DFT results

crystal; symmetry; system; theory; remark; result
Be₂Si₂P₃Sb; C2, No. 5; on the lattice of Be2Si2P3As; HSEsol; -; calculated minimum vertical band gap 1.228 eV
BaCu2; P6/mmm; -; MACE-MPA-0 (machine-learned potential); -; "second-order elastic constant C44 21.00 GPa; Voigt-Reuss-Hill Poisson ratio ν_VRH 0.279; isotropic aggregate VP 3.244 km s⁻¹; shear sound speed (polycrystalline) 1.796 km s⁻¹; Debye temperature ΘD from the average sound velocity 202.8 K"
Sn₂OH₂; C2/m, No. 12; -; rVV10; without LO-TO splitting; ω_max(Γ) 1227 cm^-1
CsNO₃; R3m, No. 160; -; PBEsol; -; average electron effective mass 2.48 m_0
La2Pd2PBiO2; P4mm; at 5 GPa; PBEsol; -; electronic density of states near the Fermi level (within about 0.2 eV) 0.443 states/eV per atom
AlFe₄VSi₂; R3̄m, No. 166; -; RPA@r2SCAN; -; ΔHf -0.43 eV per atom
PdNb₆Ta; Pm3̄, No. 200; -; r²SCAN; doubtful; resistivity ρ at 300 K 171.0 μΩ·cm
CuCaGeSi₂; I4mm, No. 107; on the lattice of CaPtGeSi2; vdW-DF3-opt2; -; electronic density of states near the Fermi level (within about 0.2 eV) 0.225 states/eV per atom
Mg₄BeS₄Te; R3m, No. 160; -; PET-OMAD-S (machine-learned potential); -; "Voigt–Reuss–Hill shear modulus 14.38 GPa; Hill-averaged Young's modulus 39.57 GPa; second-order elastic constant C11 70.66 GPa; second-order elastic constant C12 44.05 GPa; second-order elastic constant C13 37.13 GPa; second-order elastic constant C33 104.7 GPa"
InAgC₄N₄; P4̄3m, No. 215; at 1.5 GPa; PBEsol; -; calculated bandgap 4.01 eV
CuCaTeF; P4/nmm, No. 129; -; PBEsol; without LO-TO splitting; ω_max(Γ) 287 cm^-1
YIn3O6; R3; -; r²SCAN; -; "largest normal-mode wavenumber at the simulation cell's Brillouin-zone center 602.5 cm^-1; mixing energy relative to In₂O₃ and Y₂O₃ in the R3̄c structure 13.46 meV per atom"